We ran DFT-PBE on the (100) surface of ordered RuP₀.₅Sb₀.₅ in Pmn2₁, no. 31 (film thickness 4.7 Å) and found that its density of states N(E) averaged over approximately E_F ± 0.2 eV is 1.014 states/eV per atom.